{"compound": "aluminum fluoride", "system": "F primary knock-on atom (PKA), α-AlF3, 2 Al neighbours, 176-atom supercell at 0 K, PKA direction [0.86 0.14 -1 0.32], 29° from the closest bond direction, impact parameter 0.9 Å with the Al atom 1.6 Å ahead, single trajectory at E_PKA = 29.7 eV", "method": "r2SCAN molecular dynamics", "excess potential energy over the defect-free crystal at t = 29.95 fs [eV]": 15.06, "excess potential energy over the defect-free crystal at t = 46.52 fs [eV]": 18.37, "excess potential energy over the defect-free crystal at t = 69.41 fs [eV]": 18.75, "excess potential energy over the defect-free crystal at t = 101.11 fs [eV]": 17.33, "excess potential energy over the defect-free crystal at t = 151.93 fs [eV]": 16.09, "excess potential energy over the defect-free crystal at t = 226.25 fs [eV]": 14.08}